First-principles data

Calculations on GaP (R-3m) with DFT-HSE06 yield a theoretical energy band gap of 1.44 eV. When GaP (phase not stated) is measured, the band gap is 2.32 eV (77 K). Calculations on a freestanding sheet of ordered GaSe0.75S0.25 (C2/m, no. 12) (1 ML) with r2SCAN-L yield an effective mass of electrons of 0.25 m_0. Calculations on Mo2Ru3Co3 (Amm2, no. 38) with DFT-r2SCAN yield a near-Fermi-level density of states (DOS, window half-width ≈ 0.4 eV) of 0.832 states/eV per atom. Calculations on ordered Cd0.8Hg0.2S0.6Se0.4 (R3m, no. 160) with DFT-PBEsol yield a formation energy per atom of -0.50 eV/atom. With DFT (LDA), we obtain for the Bi_Hg defect in MgHg2SSe2 (Cmc21, no. 36) (1 out of 12) (remark: doubtful: it includes the strain energy of another functional's geometry) a substitutional energy of 1.07 eV. Calculations on the Ni_Mn defect in MnAu7 (C2/m, no. 12) (1 out of 4) with PBEsol+DMFT yield a largest screened d-shell local moment in the paramagnetic phase of 3.923 μB and an instantaneous d-shell moment (maximum over sites) of 4.004 μB. Calculations on the neutral Al_As defect (site 2 of 4) in Al7P3As4 (R3m, no. 160) (56 atoms per supercell) with DFT-PBEsol (remark: doubtful) yield a M_tot per cell of 0.222 μB and a maximum local spin moment of 0.035 μB. Calculations on α-cristobalite germanium(IV) oxide (P41212, no. 92) with DFT-r2SCAN yield a length of lattice vector a of 4.982 Å and a unit-cell edge length c of 7.101 Å. In experiments on it, a = 4.99, c = 7.06 Å (α-cristobalite type).